First-principles data

## the gas-phase dissociative electron attachment e⁻ + ZrCl3(acac) → ZrCl3⁻ + acac, acac: acetylacetonato
ωB97M-V//ωB97X-D3(BJ) results
remark: not checked against measurements; a ground state's spin is unsure
thermochemical threshold energy at 0 K: 3.72 eV

## gas-phase electron-impact dissociative ionization CH$_{2}$FCHF$_{2}$ + e⁻ → F⁺ + CH$_{2}$FCHF + 2e⁻, parent molecule: 1,1,2-trifluoroethane
r2SCAN-D4//ωB97X-D3(BJ) results
thermochemical threshold energy at 0 K: 22.40 eV

## gas-phase ion-pair dissociation e⁻ + IrOI → IrI⁺ + O⁻ + e⁻
CCSD(T)//ωB97X-D3(BJ) results
remark: not checked against measurements; some of this molecule's thresholds have a large triples correction; a ground state's spin is unsure
thermochemical threshold energy at 0 K: 12.14 eV

## gas-phase electron-impact dissociative ionization CF$_{3}$CHF + e⁻ → F⁺ + C$_{2}$HF$_{3}$ + 2e⁻, parent molecule: 1,2,2,2-tetrafluoroethyl radical
ωB97M-V//ωB97X-D3(BJ) results
remark: not checked against measurements
thermochemical threshold energy at 0 K: 20.32 eV

## reaction WH$_{2}$Cl(g) + e⁻ → WH$_{2}$⁺(g, rearranged) + Cl⁻(g) + e⁻
ωB97M-V//ωB97X-D3(BJ) results
remark: not checked against measurements
thermochemical threshold energy at 0 K: 9.24 eV

## the gas-phase dissociative electron attachment e⁻ + BCl(OEt) → B(OEt) + Cl⁻
r2SCAN-D4//ωB97X-D3(BJ) results
remark: not checked against measurements
thermochemical threshold energy at 0 K: -0.03 eV

## loss of H⁻ from NiPr$_{2}$ on gas-phase electron attachment to leave neutral (CH$_{3}$)$_{2}$CHNC(CH$_{3}$)$_{2}$, parent molecule: diisopropylaminyl radical
CCSD(T)//ωB97X-D3(BJ) results
remark: not checked against measurements
thermochemical threshold energy at 0 K: 0.46 eV

## reaction NbF$_{5}$(AsH$_{3}$)(g) + e⁻ → NbF$_{4}$(AsH$_{3}$)⁺(g) + F(g) + 2e⁻
r2SCAN-D4//ωB97X-D3(BJ) results
remark: not checked against measurements
thermochemical threshold energy at 0 K: 12.68 eV

## gas-phase dissociative ionization e⁻ + SnCl(NMe2)2 → Sn(NMe2)2⁺ + Cl + 2 e⁻
r2SCAN-D4//ωB97X-D3(BJ) results
remark: not checked against measurements
thermochemical threshold energy at 0 K: 9.44 eV

## the gas-phase dissociative electron attachment e⁻ + CH2FBr → CHFBr⁻ + H
CCSD(T)//ωB97X-D3(BJ) results
remark: not checked against measurements
thermochemical threshold energy at 0 K: 2.84 eV

## the gas-phase dissociative electron attachment e⁻ + LaEtCl2 → LaCl2 + C2H5⁻
B2GP-PLYP-D3(BJ)//ωB97X-D3(BJ) results
remark: not checked against measurements
thermochemical threshold energy at 0 K: 2.99 eV

## gas-phase electron-impact dissociative ionization MoOClI + e⁻ → Cl⁺ + MoOI + 2e⁻
CCSD(T)//ωB97X-D3(BJ) results
remark: not checked against measurements; some of this molecule's thresholds have a large triples correction
thermochemical threshold energy at 0 K: 17.31 eV

## the gas-phase dissociative electron attachment e⁻ + Mo(SiMe3)F5 → MoF5⁻ + SiMe3
PBE0-D3(BJ)//ωB97X-D3(BJ) results
remark: not checked against measurements; the neutral has a lower form
thermochemical threshold energy at 0 K: -1.76 eV

## the gas-phase ion-pair formation e⁻ + S2Cl2 → SSCl⁺ + Cl⁻ + e⁻, parent molecule: disulfur dichloride
ωB97M-V//ωB97X-D3(BJ) results
remark: not checked against measurements
thermochemical threshold energy at 0 K: 7.70 eV

## dissociative electron attachment to gas-phase GaCl$_{2}$Br yielding GaClBr⁻ + Cl
ωB97M-V//ωB97X-D3(BJ) results
remark: not checked against measurements
thermochemical threshold energy at 0 K: 0.93 eV

## reaction CH$_{2}$BrI(g) + e⁻ → CH$_{2}$I⁺(g) + Br(g) + 2e⁻
ωB97M-V//ωB97X-D3(BJ) results
thermochemical threshold energy at 0 K: 11.05 eV

## gas-phase dissociative ionization e⁻ + Al(OMe)2 → Al(OMe) + OCH3⁺ (rearranged) + 2 e⁻
PBE0-D3(BJ)//ωB97X-D3(BJ) results
remark: not checked against measurements
thermochemical threshold energy at 0 K: 10.00 eV

## gas-phase ion-pair formation e⁻ + Ti(NMe2)(OH) → Ti(NMe2)⁺ + OH⁻ + e⁻
CCSD(T)//ωB97X-D3(BJ) results
remark: not checked against measurements
thermochemical threshold energy at 0 K: 9.58 eV

## the gas-phase dissociative ionization e⁻ + CH2FCN → CHFCN + H⁺ + 2 e⁻, parent molecule: fluoroacetonitrile
r2SCAN-D4//ωB97X-D3(BJ) results
thermochemical threshold energy at 0 K: 17.20 eV

## gas-phase ion-pair formation e⁻ + P(vinyl)3 → P(vinyl)2⁺ + C2H3⁻ + e⁻
CCSD(T)//ωB97X-D3(BJ) results
remark: not checked against measurements
thermochemical threshold energy at 0 K: 9.97 eV

## the gas-phase dissociative electron attachment e⁻ + TiOCl → TiCl⁻ + O
CCSD(T)//ωB97X-D3(BJ) results
remark: not checked against measurements; some of this molecule's thresholds have a large triples correction
thermochemical threshold energy at 0 K: 5.93 eV

## gas-phase dissociative ionization e⁻ + SiF3(SMe) → SiF2(SMe) + F⁺ + 2 e⁻
PBE0-D3(BJ)//ωB97X-D3(BJ) results
remark: not checked against measurements
thermochemical threshold energy at 0 K: 24.01 eV

## the gas-phase dissociative ionization e⁻ + Ru(EtCp)Me(CO)2 → RuMe(CO)2⁺ + EtCp + 2 e⁻
r2SCAN-D4//ωB97X-D3(BJ) results
remark: not checked against measurements
thermochemical threshold energy at 0 K: 11.25 eV

## gas-phase ion-pair formation e⁻ + RhCp(CO)(PH3) → RhCp(PH3)⁻ + CO⁺ + e⁻
B2GP-PLYP-D3(BJ)//ωB97X-D3(BJ) results
remark: not checked against measurements
thermochemical threshold energy at 0 K: 15.71 eV